Calculated properties

Formula & Space group & Case & Method & Remark & Result \\
\hline
CaGa2O4 & Fd-3m & Cd-on-Ca substitution (CdCa), 1 out of 4 & LDA & doubtful: it includes the strain energy of another functional's geometry & energy of substitution 3.76 eV \\
Cu2HfS2Se & C2/m & - & GGA-PBEsol & - & lowest zone-centre optic mode frequency (negative when imaginary) 45.08 cm⁻¹ \\